Computed values

[r2SCAN] BiInGa2S6 [C2/c]: mean Bader effective charge QB of Bi = 1.42 e, mean Bader effective charge QB of In = 1.48 e, mean Bader effective charge QB of Ga = 1.35 e, mean Bader effective charge QB of S = -0.93 e
[r2SCAN+U] U3Cs4Si4O17 [Cm]: mean Bader effective charge QB of Cs = 0.89 e, mean Bader effective charge QB of U = 2.85 e, mean Bader effective charge QB of Si = 3.32 e, mean Bader effective charge QB of O = -1.49 e
[r2SCAN+rVV10] InSb3Te6 [P2_1/m]: mean Bader effective charge QB of In = 0.80 e, mean Bader effective charge QB of Sb = 0.59 e, mean Bader effective charge QB of Te = -0.43 e
[r2SCAN] AuGe5Se4 [I4/mmm]: mean Bader effective charge QB of Au = -0.53 e, mean Bader effective charge QB of Ge = 0.66 e, mean Bader effective charge QB of Se = -0.69 e
[r2SCAN] RbGd(SeO4)2 [C2/m]: mean Bader effective charge QB of Rb = 0.92 e, mean Bader effective charge QB of Gd = 2.31 e, mean Bader effective charge QB of Se = 3.01 e, mean Bader effective charge QB of O = -1.16 e
[r2SCAN+rVV10] Bi6Sn2Ca5 [Pbam]: mean Bader effective charge QB of Ca = 1.40 e, mean Bader effective charge QB of Sn = -0.05 e, mean Bader effective charge QB of Bi = -1.15 e
[r2SCAN] CrMg3N3 [P6_3/mmc]: mean Bader effective charge QB of Mg = 1.68 e, mean Bader effective charge QB of Cr = 0.82 e, mean Bader effective charge QB of N = -1.95 e
[r2SCAN+rVV10] Zn2HgRb2Se4 [C2/m]: mean Bader effective charge QB of Rb = 0.80 e, mean Bader effective charge QB of Hg = 0.48 e, mean Bader effective charge QB of Zn = 0.80 e, mean Bader effective charge QB of Se = -0.92 e